1. (2×1)-reconstructed Si(100) carrying one Cl on every dimer atom, etch step (*Si)2SiCl2 + Cl(g) → (*Si)SiCl3 + *Si• (Cl• breaking the Si-Si back bond; once the site has reacted with 1 Cl2), surface unit cell of 1.18 nm²: r²SCAN+rVV10 (remark: includes the strain of a crowded layer; the saddle may be that of another motion) interatomic Si-Cl distance in the activated complex (bond made by the reaction) 3.41 Å, Si-Si interatomic distance at the saddle point, a bond the reaction breaks 2.41 Å, lower bound on the imaginary-mode wavenumber of the transition state 28 1/cm
2. (101) surface of α-cristobalite SiO2 with a single-silanol density of 4.9 nm⁻², etch step (*O)3SiH + HCl(g) → (*O)3SiCl + H2(g) (HCl replacing H), 1.63 nm² supercell: r²SCAN+rVV10 Si-Cl distance at the transition state (a bond that the reaction forms) 2.85 Å, H-H distance at the transition state (a bond that the reaction forms) 0.84 Å, scissile Cl–H bond length in the transition structure 1.82 Å, scissile Si–H bond length in the transition structure 1.74 Å, lower bound for the imaginary wavenumber at the transition state 484 1/cm